Computed values

r²SCAN+rVV10 on rescaled r²SCAN geometries run on Pt (space group Fm-3m), He trapped at a vacancy, vacancies in equilibrium, under 1 bar of He, if no compound forms (remark: not checked against measurements; run without spin, though r2SCAN would give the crystal moments) finished: log10 of the solubility in He atoms per host atom (100 °C) = -32.5, log10 of the solubility in He atoms per host atom (400 °C) = -20.8, log10 of the solubility in He atoms per host atom (800 °C) = -15.3
DFT (r2SCAN) run on Ni3Si (space group Pm-3m), interstitial He, under 1 bar of He, if no compound forms (remark: not checked against measurements) finished: log10 of the solubility in He atoms per host atom (100 °C) = -76.0, log10 of the solubility in He atoms per host atom (400 °C) = -44.8, log10 of the solubility in He atoms per host atom (800 °C) = -30.4